DFT results

reaction Mo(C6H6)* → Mo(cyclo[CCHCHCHCHCH])* + H* on β-Mo2N(001) / non-spin-polarized r2SCAN+rVV10//rev-vdW-DF2 in VASP (remark: the same calculation in rev-vdW-DF2 missed its lab check; these minima needn't be the lowest) / forward energy barrier measured from the nearest reactant-side minimum along the reaction path 0.783 eV / reverse activation barrier from the local minimum immediately after the transition state 0.720 eV
CdF2(111), reaction Cd* + 2 F* + CH3COOH(g) → Cd vacancy + CdF(CH3COO)(g) + HF(g) at a top Cd atom (originally bonded to 7 F), 1.50 nm² cell / r2SCAN+rVV10 (remark: this method missed its lab check on which materials etch) / overall reaction energy per removed atom 4.43 eV
rock-salt TaC, Ga(Ta) center / GGA-PBEsol (remark: not checked against measurements) / relaxation volume ΔV_rel -0.7 Å3 / formation energy sensitivity to equibiaxial tensile strain in the (001) plane, ∂E_form/∂ε 23 meV/% / slope of defect formation energy vs. axial tensile strain, uniaxial stress in the [100] direction 10 meV/%
antipolar orthorhombic (Pbca) HfO2 with Si on 18.8% of the cation sites, stress-free, one quasi-random Hf26Si6O64 cell / DFT-LDA (remark: not checked against measurements) / smallest pseudocubic lattice constant 4.906 Å / second-longest pseudocubic lattice parameter 4.999 Å / max(a_pc, b_pc, c_pc) 5.090 Å
diamond cubic Si [Fd-3m], Mo on Si's site, charge 0, spin 1, about Td symmetry / r2SCAN on HSE06 geometries / spin population summed over all Mo atoms 1.71 electrons / spin population summed over all Si atoms 0.29 electrons
β-Si3N4(10-10) after exchange of 2.3 N/nm² for F at a F:N ratio of 3:1, starting from the bare surface, reaction N(surface) + 3/2 F2(g) → 3 F(surface) + 1/2 N2(g), lateral cell area of 1.32 nm² / HSE06//r2SCAN+rVV10 (remark: not checked against measurements; a rebuilt layer, which a real surface needn't reach) / average reaction energy from zero to this coverage -14.81 eV
amorphous Al2O3 with 7.2 OH per nm², reaction O-H* + SiMe2Cl2 → O-SiMe2Cl* + HCl (SiMe2Cl2 = dichlorodimethylsilane), 1.11 nm² cell, gas at 10 Pa / transition-state theory on ωB97M-V//r2SCAN+rVV10 (remark: r2SCAN+rVV10 missed its lab check on sticking probabilities; one patch of a glass that a learned potential made; the slab has a lower form) / lg of the reactive collision probability at the surface at 250 °C 0.0
O/TiN(111) (1 ML in bulk-continuation N sites, 1/3 of the O present as OH), Cl atom (bonded to Al; accepting an H bond from O) of intact adsorbed AlMe2Cl, surface concentration Γ = 1.08 nm⁻² / r2SCAN+rVV10 (remark: an idealized termination) / bond distance R(Cl–Al) 2.22 Å / H···acceptor distance of the hydrogen bond accepted from O 1.93 Å / height above the topmost non-hydrogen atom of the adsorbate-free surface 2.7 Å
Y in place of Hf at the 180° domain wall on (100) in polar orthorhombic (Pca21) Hf0.5Zr0.5O2, with the tetragonal pattern kept and the polar layers in register, cations ordered in planes that alternate along c, charge -1, defect at (0, 0, 0) of the non-polar parent's cell, one defect per 51 Å² of wall, wall moving with oxygen staying in its cation tetrahedron / r2SCAN on r2SCAN+rVV10 geometries (remark: not checked against measurements; depends on the cell's width) / barrier to domain-wall motion in the defect-free reference, same wall area 0.292 eV
amorphous InGaZnO_x (In/Ga/Zn molar ratio 1/3/6), In atom (neighbours O at 2.03, 2.17, 2.26 and 2.32 Å; H at 1.76 Å; nearest metal Zn at 3.38 Å; 1.76 Å from the defect) at an O vacancy holding one H (charge -1; as H on metal; the missing O was bonded to 2 In, 1 Ga and 1 Zn; nearest metals In at 2.0 Å, Zn at 2.0 Å, Ga at 2.5 Å, In at 2.6 Å and Zn at 3.1 Å) / r2SCAN meta-GGA (remark: not checked against measurements; a learned potential made the glass; the structure isn't a minimum in HSE06; metals trap two of the electrons, and in HSE06 such forms are almost never as stable as charge +1; includes a lasting rearrangement of the glass; without the cell's charged background, about 0.2 eV higher per unit of positive charge; with the core hole its sign may differ) / In 1s binding energy shift in the initial-state approximation, relative to the In mean in the pristine film 0.28 eV / initial-state ΔBE(In 1s) vs. the same atom without the defect -0.17 eV
amorphous SiO2 with 4.1 OH per nm², reaction O-H* + Zr(NMe2)4 → O-Zr(NMe2)3* + HNMe2 (Zr(NMe2)4 = tetrakis(dimethylamido)zirconium) at a full inhibitor layer of acetic acid (bound by AcOH + OH* → C2H3O2* + H2O; 3.4 per nm²), less one molecule per cell,, 1.45 nm² cell, gas at 10 Pa / transition-state theory on optB88-vdW//r2SCAN+rVV10 (remark: not checked against measurements; one patch of a glass that a learned potential made; the slab has a lower form; with estimated vibrations) / Arrhenius activation energy for desorption of the gaseous product at 250 °C 0.84 eV / base-10 logarithm of the product desorption rate constant in s⁻¹ at 250 °C 9.3
interstitial H at the coincidence interface of B20 CoSi(001) with two sheets of graphene, interfacial area of 0.77 nm² per solute, 4:15 surface-cell matching, rotated 15°, strains of 0.8% and -3% applied to the graphene / r2SCAN+rVV10 (remark: not checked against measurements; an idealized interface, with no sites tried inside the graphene; may not be fully relaxed; the host has moments that may be an artifact; the interface was relaxed in a higher electronic state) / free-surface segregation energy from an interstitial site in bulk CoSi (negative if bound) (solute on the graphene fracture surface) 0.62 eV
scandium silicide ScSi [No. 63], V(Si) center / RPBE (remark: the same calculation in r2SCAN missed its lab check on diffusion in compounds; a lower path may exist) / migration energy along a 3.65 eV / Q_a (E_f + E_m), stoichiometric crystal at 300 °C 5.59 eV / b-axis migration barrier 3.75 eV / total diffusion barrier along the b axis including defect formation, at stoichiometry and 300 °C 5.69 eV
HF + GeF3(SnH3) → GeF4 + SnH4 (in water), 1 M in pure H2O, no dissociation, no explicit solvent waters / r2SCAN-D4/SMD//B3LYP-D4 (remark: checked against only a few measurements; the continuum hydrates HF too weakly) / Δ_rG(25 °C) 45.8 kJ mol⁻¹
amorphous InGaZnO_x (In/Ga/Zn molar ratio 1/2/1), O atom (bonded to 1 Ga and 3 Zn; 3.31 Å from the defect) at interstitial H (charge +1; as a hydroxyl; nearest metals Zn at 2.4 Å, Ga at 2.4 Å, In at 2.4 Å, Ga at 2.8 Å and In at 2.8 Å) / r2SCAN meta-GGA (remark: such values missed their lab check; a learned potential made the glass) / ¹⁷O quadrupole coupling constant (C_Q) -2.10 MHz / quadrupole asymmetry parameter η 0.60
GaN(0001), with OH on three in four of the top Ga atoms and H2O on the rest, after adsorbing 5.7 HF per nm², 1.05 nm² cell / r2SCAN+rVV10 (remark: a rebuilt layer, which a real surface needn't reach; from a provisional projection; the polar slab has an unscreened field; the starting surface has a lower form) / F-Ga ICOHP (avg.), added F attached to 1 Ga -5.71 eV / mean ICOBI per F–Ga bond, added F with 1 Ga neighbors 0.49